First-principles data

| Formula | Symmetry | Case | Method | Remark | Result |
|---|---|---|---|---|---|
| aqueous [Cu(C10H12N2O8)(OH)]³⁻ | - | distorted octahedral, doublet, ligand bound by 2 amine N and 3 carboxyl O; ligand, in any protonation state: ethylenediaminetetraacetate | ωB97M-V/SMD//B3LYP-D4 with no outer waters | - | HOMO energy level (E_HOMO) -8.180 eV; LUMO level (possibly a diffuse orbital) 0.603 eV; solvation free energy (continuum model) -1476.0 kJ mol⁻¹; μ about the COM 13.53 D |
| α-aluminum(III) oxide | R-3c | vacancy-Ga pair (v_O–Ga_Al), charge +1, spin 1/2, about C1 symmetry, nucleus: O with 4 Al at 1.88 to 1.96 Å, 3.13 Å from the atom with the most spin | DFT-HSE06 | this charge is never the stable one | smallest-magnitude principal value of the ¹⁷O hyperfine tensor -14.7 MHz; ¹⁷O A-tensor eigenvalue of intermediate magnitude -14.7 MHz; oxygen-17 hyperfine interaction tensor eigenvalue farthest from zero -27.8 MHz; core contribution to the ¹⁷O Fermi contact term 3.10 MHz |
| cubic InAl3P4 | P-43m | Na-on-Al substitution, chemically ordered alloy | DD-RSH-CAM | - | minimum Na–P interatomic distance in charge state -1 2.61 Å; off-center distance of the Na dopant, charge state -1 0.19 Å; minimum Na–P interatomic distance in charge state -2 2.60 Å; off-center distance of the Na dopant, charge state -2 0.03 Å |
| non-crystalline In–Ga–Zn oxide with [In]:[Ga]:[Zn] = 1:4:1 | - | O atom (bonded to 1 In and 2 Ga; 2.52 Å from the defect) (the higher in coupling of 2 such) at an O vacancy holding one H (charge -1; as H on metal; the missing O was bonded to 1 In and 2 Ga; nearest metals Ga at 1.8 Å, Ga at 2.0 Å, In at 2.5 Å, Zn at 3.3 Å and Ga at 3.4 Å) | DFT-r2SCAN | such values missed their lab check; a learned potential made the glass; it may ionize in a larger cell; metals trap two of the electrons, and in HSE06 such forms are almost never as stable as charge +1 | electric quadrupole coupling constant C_Q of the O-17 nucleus 4.93 MHz; quadrupole asymmetry parameter η 0.30 |
| stibnite Sb2S3 | Pnma | Nb on Sb's site, on the 4c site with 5 S neighbours at a mean 2.70 Å | r2SCAN+rVV10 | - | minimum Nb–S interatomic distance in charge state +2 2.37 Å; off-center distance of the Nb dopant, charge state +2 0.16 Å; minimum Nb–S interatomic distance in charge state +1 2.45 Å; off-center distance of the Nb dopant, charge state +1 0.16 Å; minimum Nb–S interatomic distance in charge state 0 2.50 Å; off-center distance of the Nb dopant, charge state 0 0.24 Å |
| manganese diffusion along the CSL heterointerface of Cu(111) and O-terminated α-phase Al2O3(0001) | - | domain-matched at 13:4 surface unit cells, 13.9° twist, Al2O3 carrying strains of -4.2% and -4.2% | DFT-r2SCAN | this method missed its lab check; an idealized interface; metastable, as the host can rebuild around the defect | activation energy for migration of the Mn–vacancy pair on Cu sites along [-101] 1.36 eV; activation energy for migration of the Mn–vacancy pair on Cu sites along [1-21] 1.36 eV |
| (010) β-Ga2O3 hydroxylated to 5.8 bridging and 5.8 terminal OH/nm² | - | Si atom (in Cl5Si2; bonded to 3 Cl and Si) of the adsorbed product of the step O-H* + Si2Cl6 → O-Si(SiCl3)Cl2* + HCl (SiCl3 = trichlorosilyl), 0.73 nm⁻² coverage | r2SCAN ΔSCF on r2SCAN+rVV10 geometries | its lab check passed, but had no case like this; the product may have lower forms | EB(Si 2p3/2) (adsorbate-free surface E_vac = 0, calibrated to one experimental line) 107.63 eV |
| amorphous HfO2 with 6.7×10¹⁴ OH/cm² | - | reaction O-H* + Ta(NtBu)(NEt2)3 → O-Ta(NtBu)(NEt2)2* + HNEt2 (first ligand exchange), 1.19 nm² surface cell | HSE06-D3(BJ)//r2SCAN+rVV10 | r2SCAN+rVV10 missed its lab check on barriers; a barrierless path may exist; crowded by its periodic images; one patch of a glass that a learned potential made | activation energy from the adsorbed state 0.06 eV; ETS − E(separated reactants) -1.83 eV |
| 2H-tungsten(IV) selenide | P63/mmc | O-O pair (O_Se–O_Se), 2H polytype, at the measured lattice, charge 0, D3h symmetry, local vibrational mode: the highest of 4, shared by the defect's O and O | DFT-HSE06 | - | ω_harm 687 cm^-1 |
| monoclinic zirconium(IV) oxide | - | vacancy-La pair (v_O–La_Zr), charge-state-specific ground-state geometry | DFT-HSE06 | not checked against measurements | lowest eigenvalue of the elastic dipole tensor in charge state +1, with the Fermi level at the VBM (positive for lattice expansion) 6.3 eV; median eigenvalue of Pij for q = +1 and EF = Ev (positive = lattice expansion) 12.9 eV; maximum principal elastic dipole, charge +1, EF − E_VBM = 0 (positive for expansion) 15.9 eV |
| TiAlN2 | I41/amd | interstitial Fe, an ordered alloy | DFT-r2SCAN | - | q_Bader(Fe) -0.31 e; μ(Fe) 1.06 μ_B; trace of the relaxation volume tensor 18.7 Å3; closest Fe-N contact 1.83 Å; closest Fe-Al contact 2.10 Å; closest Fe-Ti contact 2.25 Å |
| RhAl | Pm-3m | in tension along [100], other stresses relaxed | RPBE | past the first instability in r2SCAN | true stress σ at a tensile strain of 27.5% 24.8 GPa; true stress σ at a tensile strain of 30% 26.7 GPa; true stress σ at a tensile strain of 32.5% 28.4 GPa; true stress σ at a tensile strain of 35% 30.3 GPa; true stress σ at a tensile strain of 37.5% 32.1 GPa; true stress σ at a tensile strain of 40% 33.8 GPa |